Simulation summary

We ran DFT (r2SCAN) on Li2SnF6 [P42/mnm] and found that its rms displacement along one axis at 0 K (Li) is 0.089 Å, its rms displacement along one axis at 0 K (Sn) is 0.035 Å and its rms displacement along one axis at 0 K (F) is 0.064 Å.
We ran PBEsol+SOC on Hf3Te2 [I4/mmm] and found that its superconducting temperature at other mu star (0.10) is 0.28 K and its superconducting temperature at other mu star (0.16) is 0.00 K.
When RbFeSe2 [C2/c] is calculated with r²SCAN+rVV10 and HSE06, the electronic permittivity is 5.11, the ionic permittivity is 2.72, the refractive index is 2.26, the birefringence is 0.514, the reflectance below the gap is 0.149 and the electronic polarisability is 16.0 Å³ per formula unit.
When n-type carriers in TiSn2O6 [P42/mnm] is calculated with r²SCAN+SOC, the Seebeck coefficient at 900 K (doping 1e+18 per cm³) is -678 μV/K, the Seebeck coefficient at 900 K (doping 1e+19 per cm³) is -481 μV/K, the Seebeck coefficient at 900 K (doping 1e+20 per cm³) is -288 μV/K and the Seebeck coefficient at 900 K (doping 1e+21 per cm³) is -129 μV/K.
When CaBi2Te4 [R-3m] is calculated with r²SCAN and r²SCAN+rVV10, the static permittivity is 37.
When CuS2F [C2221] is calculated with HSE06+SOC, the undoped Seebeck coefficient (300 K) is -2 μV/K, the undoped Seebeck coefficient (600 K) is -3 μV/K and the undoped Seebeck coefficient (900 K) is -6 μV/K.
We ran r²SCAN+SOC on holes in Ag2CdO4 [I41/a] (remark: The undoped crystal's own electrons and holes change the coefficient by 10 μV/K or more up to 10¹⁹ per cm³ at 900 K, and the second set's often at heavier doping and lower temperature too. Those values, of which some even have their sign reversed, hang on the gap, and on giving electrons and holes the same relaxation time. r2SCAN usually makes a gap too narrow. HSE06 gives these bands a gap of 2.15 eV; The holes are so heavy that they may hop rather than move in bands, which the calculation assumes) and found that its Seebeck coefficient at 300 K (doping 1e+18 per cm³) is 802 μV/K, its Seebeck coefficient at 300 K (doping 1e+19 per cm³) is 604 μV/K, its Seebeck coefficient at 300 K (doping 1e+20 per cm³) is 406 μV/K and its Seebeck coefficient at 300 K (doping 1e+21 per cm³) is 210 μV/K.
When holes in Hf7ZrO16 [I-4m2] is calculated with r²SCAN+SOC, the highest power factor over relaxation time (300 K) is 49 ×10¹⁰ W/(m K² s), the highest power factor over relaxation time (600 K) is 77 ×10¹⁰ W/(m K² s) and the highest power factor over relaxation time (900 K) is 88 ×10¹⁰ W/(m K² s).
When holes in BaAl4O7 [Pnma] is calculated with HSE06+SOC (remark: The holes are so heavy that they may hop rather than move in bands, which the calculation assumes), the Seebeck coefficient at 300 K (doping 1e+18 per cm³) is 764 μV/K, the Seebeck coefficient at 300 K (doping 1e+19 per cm³) is 566 μV/K, the Seebeck coefficient at 300 K (doping 1e+20 per cm³) is 368 μV/K and the Seebeck coefficient at 300 K (doping 1e+21 per cm³) is 176 μV/K.
We ran r²SCAN+rVV10 on Pr3Au3Bi4 [I-43d] (temp. 300 K) and found that its lattice thermal conductivity is 1.6 W/(m K), its isotopically pure lattice thermal conductivity is 1.6 W/(m K), its lattice thermal conductivity in 100 nm grains is 0.97 W/(m K), its lattice thermal diffusivity is 1.0 mm²/s, its isochoric heat capacity is 1.51 MJ/(m³ K) and its heat capacity weighted anharmonic linewidth percent of frequency is 1.5.
We ran DFT (r2SCAN) on ZnGa2SeS3 [P1] (remark: signs depend on the cell's orientation) and found that its piezoelectric stress coefficient (e11) is 0.03 C/m², its piezoelectric stress coefficient (e12) is 0.01 C/m², its piezoelectric stress coefficient (e13) is 0.01 C/m², its piezoelectric stress coefficient (e14) is -0.09 C/m², its piezoelectric stress coefficient (e15) is -0.04 C/m² and its piezoelectric stress coefficient (e16) is 0.01 C/m².
We ran r²SCAN+rVV10 on Ca2Ga2O2Se3 [P-3m1] and found that its rms displacement along one axis at 298 K (Ca) is 0.094 Å, its rms displacement along one axis at 298 K (Ga) is 0.098 Å, its rms displacement along one axis at 298 K (O) is 0.104 Å and its rms displacement along one axis at 298 K (Se) is 0.096 Å.